Simulation summary

compound, functional, Ti-N bond length within the adsorbate [Å]
Ti(NH3)Cp2 adsorbed on N/Ti-terminated TiN(100), rev-vdW-DF2, 2.28